[optB88-vdW//rev-vdW-DF2] N₂O(ads) → NO(ads) + N(ads) on acetylacetonate-covered Rh(111) (1.9 ligands/nm²), 1.57 nm² cell, acac: acetylacetonate (remark: the same calculation in rev-vdW-DF2 missed its lab check on clean surfaces' barriers; the clean surface's cell may differ in width): energy of the transition state less that on the clean surface, both relative to the gas = -0.01 eV
[RPBE//rev-vdW-DF2] MoBr₄(ads) → MoBr₃(ads) + Br(ads) on Mo₃Si(110) (Si termination, Cl precoverage 7.4 nm⁻²), A = 1.35 nm² (remark: the layer rearranges into a higher form than its reference, and a lower one may exist; it binds differently on the clean surface): energy of the transition state less that on the clean surface, both relative to the gas = 2.27 eV
[optB88-vdW//rev-vdW-DF2] reaction Ir(C2H4)2(Cp)* → Ir(C2H4)(Cp)* + C2H4* on Ir(111) precovered with 5.0 O per nm², A = 1.61 nm² (remark: the same calculation in rev-vdW-DF2 missed its lab check on clean surfaces' barriers; the clean surface's value is doubtful): energy of the transition state less that on the clean surface, both relative to the gas = 0.14 eV
[optB88-vdW//rev-vdW-DF2] reaction Co(Me-amd)2* → Co(CH3NC(CH3)NCH2)(Me-amd)* + H* on Co/Si-terminated CoSi(100) precovered with 6.4 Cl per nm², 1.56 nm² cell, Me-amd: N,N'-dimethylacetamidinate (remark: the same calculation in rev-vdW-DF2 missed its lab check on clean surfaces' barriers; the barrier may be far too high, as the path may not begin at the reactant's lowest pose; the surface itself rearranges; the layer rearranges into a higher form than its reference, and a lower one may exist; the barrier may be too low, as DFT didn't follow the whole path; the clean surface was searched harder than the layer): energy of the transition state less that on the clean surface, both relative to the gas = 2.12 eV
[optB88-vdW//rev-vdW-DF2] the reaction CH3CH2I* → CH2CH2I* + H* on Mo(110) precovered with 2.3 (Cp) per nm², 1.75 nm² cell (remark: the same calculation in rev-vdW-DF2 missed its lab check on clean surfaces' barriers; the clean surface's value is doubtful; the saddle is mainly another motion than the bond's breaking; the clean surface's cell may differ in width; further bonds break past the saddle; the top lies below the separated reactants or products): energy of the transition state less that on the clean surface, both relative to the gas = 0.08 eV
[optB88-vdW//rev-vdW-DF2] reaction Ru(cymene)(tmm)* → Ru(cymene)* + tmm* on Ru(0001) precovered with 1.9 tmm per nm², 1.59 nm² cell, cymene: p-cymene, tmm: trimethylenemethane (remark: the same calculation in rev-vdW-DF2 missed its lab check on clean surfaces' barriers; the clean surface's value is doubtful; only an estimate, as no saddle converged; it binds differently on the clean surface): energy of the transition state less that on the clean surface, both relative to the gas = 1.00 eV
[optB88-vdW//rev-vdW-DF2] reaction H2* → 2 H* on Si-terminated PtSi(011) (axes b < a < c) precovered with 11.4 F per nm², A = 1.58 nm² (remark: the same calculation in rev-vdW-DF2 missed its lab check on clean surfaces' barriers; the layer has a lower arrangement that the search missed; the surface itself rearranges; counts from the reactant's rearranged layer; the search may have missed a lower arrangement of the layer; may include a further rebuilding of the surface; the layer is metastable; the clean surface was searched harder than the layer): energy of the transition state less that on the clean surface, both relative to the gas = 1.04 eV
[r2SCAN+rVV10//rev-vdW-DF2] the reaction SiH3N(CH3)2* → SiH2N(CH3)2* + H* on Ni/Si-terminated NiSi(111) precovered with 7.8 Ni per nm², 1.16 nm² cell (remark: the same calculation in rev-vdW-DF2 missed its lab check on clean surfaces' barriers; the clean surface's value is doubtful; it binds differently on the clean surface): energy of the transition state less that on the clean surface, both relative to the gas = -1.47 eV
[RPBE//rev-vdW-DF2] reaction Co(tmeda)Cl2* → Co(tmeda)Cl* + Cl* on Si-terminated CoSi2(111) precovered with 6.1 Co per nm², 1.49 nm² cell, tmeda: tetramethylethylenediamine (remark: the saddle has no imaginary mode on a rigid slab; the clean surface was searched harder than the layer; the clean surface's value is doubtful; it binds differently on the clean surface): energy of the transition state less that on the clean surface, both relative to the gas = -0.22 eV
[optB88-vdW//rev-vdW-DF2] reaction Al(C2H5)3* → Al(C2H5)2* + C2H5* on Al-terminated γ-TiAl(110) precovered with 8.8 Cl per nm², A = 1.37 nm² (remark: the same calculation in rev-vdW-DF2 missed its lab check on clean surfaces' barriers; the surface itself rearranges; counts from the reactant's rearranged layer; the top may be too high, as its layer is in a higher form than the reactant's; the search may have missed a lower arrangement of the layer; may include a further rebuilding of the surface; the layer is metastable; it binds differently on the clean surface): energy of the transition state less that on the clean surface, both relative to the gas = 0.66 eV
[rev-vdW-DF2] reaction H2* + Cl* → HCl* + H* on Si-terminated C54-TiSi2(111) precovered with 10.3 Cl per nm², A = 1.36 nm² (remark: this method missed its lab check on clean surfaces' barriers; the layer has a lower arrangement that the search missed; the barrier may be far too high, as the path may not begin at the reactant's lowest pose; the surface itself rearranges; may include a further rebuilding of the surface; a lower path, on which other bonds change too, may exist): energy of the transition state less that on the clean surface, both relative to the gas = 0.94 eV